First-principles data

When K4GeTe4 (110) [P-43n, no. 218] is calculated with r²SCAN+rVV10, the surface energy per unit area is 0.39 J m⁻². When Ta3Bi2Te5 (321) [I-43m, no. 217] is calculated with r²SCAN+rVV10 (remark: may be polar), the surface energy per unit area is 1.08 J m⁻². When the (10-10) surface of Hf3TeS5 [P31m] is calculated with r²SCAN+rVV10, the surface energy per unit area is 0.96 J m⁻². When the (116) facet of RuB (ruthenium monoboride) [I41md, no. 109] is calculated with r²SCAN, the surface energy per unit area is 2.60 J m⁻². We ran r²SCAN on the (100) surface of ScZr4Os5 [P4/m] and found that its surface energy per unit area is 2.79 J m⁻². We ran r²SCAN on Ti3HfCa4Si4O20 (110) [P-1, no. 2] and found that its surface energy per unit area is 0.82 J m⁻². We ran r²SCAN on the (10-1) surface of Sr3In4Ga2As6 [P2/m] and found that its surface energy per unit area is 0.77 J m⁻². When ReMoB4 (10-10) [P-6m2, no. 187] is calculated with r²SCAN, the surface energy per unit area is 3.12 J m⁻². When YGe2Si (170) [Cmcm, no. 63] is calculated with r²SCAN+rVV10, the surface energy per unit area is 1.20 J m⁻². We ran r²SCAN on the (20-21) facet of ScS (scandium monosulfide) [P-6m2, no. 187] and found that its surface energy per unit area is 0.91 J m⁻². When Mo2V (11-21) [P-3m1, no. 164] is calculated with r²SCAN, the surface energy per unit area is 3.38 J m⁻². When the (10-10) facet of BaPdF6 (barium hexafluoropalladate) [R-3m, no. 166] is calculated with r²SCAN, the surface energy per unit area is 0.33 J m⁻². We ran r²SCAN on the (001) surface of BaIr2B2 [I4/mmm] and found that its surface energy per unit area is 0.89 J m⁻². We ran r²SCAN+U on NiCd2O4 (100) [P4122, no. 91] (spin-unpolarized) (remark: may be polar) and found that its surface energy per unit area is 1.30 J m⁻². When the (102) facet of PH4Br (phosphonium bromide) [P4/nmm, no. 129] is calculated with r²SCAN+rVV10, the surface energy per unit area is 0.44 J m⁻². We ran r²SCAN on the (100) surface of K2Ba2TeO6 [C2/c] (remark: may be polar) and found that its surface energy per unit area is 1.04 J m⁻². We ran r²SCAN+rVV10 on Zn2SrSb2 (201) [Pnma, no. 62] (remark: may be polar) and found that its surface energy per unit area is 0.63 J m⁻². When PtHgSe (111) [F-43m, no. 216] is calculated with r²SCAN+rVV10, the surface energy per unit area is 0.23 J m⁻². When the (10-17) surface of CsKSb [R-3m] is calculated with r²SCAN+rVV10, the surface energy per unit area is 0.33 J m⁻². We ran r²SCAN on the (10-1) surface of Ba2YAlO5 [P21/m] and found that its surface energy per unit area is 0.98 J m⁻². We ran GGA-PBEsol on the (112) surface of MgCu2Si2 [I4/mmm] and found that its surface energy per unit area is 1.14 J m⁻². We ran r²SCAN+rVV10 on AlNaAs4 (103) [Pnma, no. 62] and found that its surface energy per unit area is 0.79 J m⁻². We ran r²SCAN on MnCaB4 (111) [P4/mmm, no. 123] and found that its surface energy per unit area is 1.67 J m⁻². When the (11-20) surface of NaSnBr3 [R3c] is calculated with r²SCAN+rVV10, the surface energy per unit area is 0.21 J m⁻².